First-principles data

r²SCAN+rVV10 predicts that the reaction La-O + HBr → La-Br + H-O of one molecule with one La-O bond in La₂O₃ in the amorphous state (d(La–O) = 2.46 Å, chosen as typical, attacked LaO_7 site, leaving O coordinated by 4 La (104°, 106°, 135° to the bond), clean host, no molecule yet) (remark: a learned potential made the glass) has a Bader charge of the attacked La of 2.08 e and a Bader charge of the leaving O of -1.40 e.